Simulation summary

Calculations on a scandium–yttrium defect pair (Sc$_{Hf}$–Y$_{Hf}$) in monoclinic hafnia with HSE06 (remark: the host may rearrange around Sc_Hf–Y_Hf(+1); the host may rearrange around Sc_Hf(+1)) yield a binding energy (positive if they attract) (Sc_Hf(+1) + Y_Hf(0) → Sc_Hf–Y_Hf(+1)) of 1.26 eV.